Calculated properties

DFT (PBE) predicts that the (11-20) face of hexagonal BaNa₉ (P-6m2, no. 187) (7.8 Å thick layer) has an average nearest-neighbor distance of 3.633 Å, a z_max − z_min of the slab's atomic positions of 7.492 Å and a minimum interatomic distance of 3.552 Å.
EAM (force field) predicts that monoclinic PtPdCu₂ (C2/m, no. 12) has a bulk modulus K of 170 GPa.